BeB2C2 (Pmmn) by the study of doping limits (r²SCAN, against HSE06's band edges) → n-type Fermi-level pinning position below the conduction band edge -1.49 eV, E$_{F}$ − E$_{V}$ at the p-type doping limit 0.43 eV, higher of the two doping limits, each measured into the gap from its band edge 0.43 eV
lithium calcium germanate (Li$_{2}$CaGeO$_{4}$) (#121) by the study of doping limits (r²SCAN, against HSE06's band edges) → n-type Fermi-level pinning position below the conduction band edge 1.30 eV
vacancy-ordered double perovskite cesium hexabromohafnate by the study of doping limits (r²SCAN, against HSE06's band edges) → n-type Fermi-level pinning position below the conduction band edge -0.05 eV, E$_{F}$ − E$_{V}$ at the p-type doping limit 0.25 eV
brookite (titanium(IV) oxide) by the study of doping limits (r²SCAN, against HSE06's band edges) → n-type Fermi-level pinning position below the conduction band edge -0.50 eV, E$_{F}$ − E$_{V}$ at the p-type doping limit 1.63 eV, minimum of the electron and hole doping limits -0.50 eV
Cu$_{2}$MgIn$_{2}$S$_{5}$ (#8) by the study of doping limits (r²SCAN+rVV10, against HSE06's band edges) → n-type Fermi-level pinning position below the conduction band edge 0.34 eV, E$_{F}$ − E$_{V}$ at the p-type doping limit 0.18 eV
Cu$_{2}$CdSiTeS$_{3}$ (#8) by the study of doping limits (r²SCAN, against HSE06's band edges) → n-type Fermi-level pinning position below the conduction band edge 0.81 eV, E$_{F}$ − E$_{V}$ at the p-type doping limit -0.07 eV
Ba$_{2}$Sc$_{2}$O$_{5}$ (#55) by the study of doping limits (r²SCAN, against HSE06's band edges) → n-type Fermi-level pinning position below the conduction band edge 0.40 eV, E$_{F}$ − E$_{V}$ at the p-type doping limit 0.57 eV
potassium metaplumbate (K$_{2}$PbO$_{3}$) (#36) by the study of doping limits (r²SCAN, against HSE06's band edges) → n-type Fermi-level pinning position below the conduction band edge -0.73 eV
CuScS$_{2}$ (#156) by the study of doping limits (r²SCAN+rVV10, against HSE06's band edges) → n-type Fermi-level pinning position below the conduction band edge 0.832 eV, E$_{F}$ − E$_{V}$ at the p-type doping limit 0.03 eV
AgGaTeSe (#24) by the study of doping limits (r²SCAN+rVV10, against HSE06's band edges) → n-type Fermi-level pinning position below the conduction band edge 0.45 eV, E$_{F}$ − E$_{V}$ at the p-type doping limit -0.07 eV
ε-Ag2V4O11 (C2/m) by the study of doping limits (r²SCAN, against HSE06's band edges) → n-type Fermi-level pinning position below the conduction band edge -0.42 eV, E$_{F}$ − E$_{V}$ at the p-type doping limit 0.94 eV, minimum of the electron and hole doping limits -0.42 eV
hexagonal antiperovskite Ba$_{3}$SbN by the study of doping limits (r²SCAN, against HSE06's band edges) → n-type Fermi-level pinning position below the conduction band edge -0.297 eV, E$_{F}$ − E$_{V}$ at the p-type doping limit 0.28 eV